According to TM, Hf1 Nb3 P2 (No. 107) has a near-Fermi-level density of states (DOS, window half-width ≈ 0.2 eV) of 0.580 states/eV per atom.

According to hybrid DFT (HSE06), Zr6PtBiSb (P-6) has a bulk modulus K of 123 GPa.

According to r2SCAN+SOC, Ag9Li (P4/mmm) (remark: doubtful) has a near-Fermi-level density of states (DOS, window half-width ≈ 0.2 eV) of 0.243 states/eV per atom.

At the MACE-MPA-0 (machine-learned potential) level, HfZrMoCo (P4mm) shows a C44 of 40.93 GPa, a VRH Poisson's ratio of 0.341, a polycrystalline P-wave velocity of 4.755 km s⁻¹, a transverse sound velocity v<sub>t</sub> of the polycrystalline aggregate of 2.338 km s⁻¹ and a Debye temperature Θ<sub>D</sub> from the average sound velocity of 302.2 K.

According to DFT (PBEsol), Cu4 Ge1 Hg2 S8 Si1 (No. 6) has an E<sub>f</sub> of -0.39 eV per atom.

According to hybrid DFT (HSE06), CaAuSb (P63mc) has a lowest zone-centre optic mode frequency (negative when imaginary) of 46.33 cm-1.

According to WC, Al2 Co1 Cu1 (No. 225) has a near-Fermi-level density of states (DOS, window half-width ≈ 0.2 eV) of 0.520 states/eV per atom and an average Fermi velocity of 5.502 10⁵ m/s.

According to hybrid DFT (HSE06), Ca1 Fe1 O1 S1 (No. 36) has a net magnetic moment μ of 0.00 Bohr magnetons per atom.